Simulation summary

formula, case, method, remark, result
1L CuInP2Se6 (CuInP2S6 prototype), "ε_biaxial = -1%, optimized from a polar input structure, P along +z", r²SCAN, not checked against measurements, lattice constant 6.383 Å; thickness between its outer atomic planes 3.53 Å; out-of-plane 2D polarization (positive upward) 3.43 pC/m; electrostatic potential step (vacuum above minus below) 0.387 V; mean in-plane 2D stress (positive if tensile) -0.90 N/m
non-crystalline In-Ga oxide of metal composition In:Ga = 1:2, "O atom (bonded to 2 In and 1 Ga; to 1 In and 2 Ga without the defect; 1.75 Å from the defect) at an O vacancy (charge +2; the missing O was bonded to 1 In and 2 Ga; nearest metals In at 2.1 Å, Ga at 2.2 Å, Ga at 2.4 Å, Ga at 3.0 Å and Ga at 3.7 Å)", r²SCAN, "not checked against measurements; a learned potential made the glass; includes a lasting rearrangement of the glass; without the cell's charged background, about 0.2 eV higher per unit of positive charge; with the core hole its sign may differ", initial-state O 1s binding-energy shift (relative to its element's mean in the defect-free film) -0.14 eV; initial-state O 1s binding-energy shift (relative to the same atom without the defect) 0.28 eV